First-principles data

According to r²SCAN+rVV10, the reaction MoCl4* → MoCl3* + Cl* (further dissociation; following MoCl5 → MoCl4* + Cl*; the grafted Mo is bonded to three Cu of the surface) on bare Cu(111) (0.88 nm² cell) (remark: the saddle may be that of another motion) has a Bader charge on the reacting Cu atom in the transition state of 0.15 e, a Bader charge on the reacting Mo atom in the transition state of 1.24 e and a Bader charge on the reacting Cl atom in the transition state of -0.55 e.